Simulation summary

r2SCAN+rVV10 run on InSbS (space group C2/m) finished: compression modulus = 20 GPa
r²SCAN run on Sc2CoPt (space group P4/mmm) finished: compression modulus = 126 GPa
r²SCAN run on CrTiN (space group P4/nmm, #129) finished: compression modulus = 189 GPa
r²SCAN run on BaGa2(P2O7)2 (space group P-1, #2) finished: compression modulus = 66 GPa
r²SCAN run on RhInSn (space group F-43m, #216) finished: compression modulus = 113 GPa
r²SCAN run on GdPtF7 (space group P21/c) finished: compression modulus = 53 GPa
r²SCAN run on Ni2Zn (space group C2/m, #12) finished: compression modulus = 184 GPa
r²SCAN run on Rb6Ge2O7 (space group P21/c, #14) finished: compression modulus = 38 GPa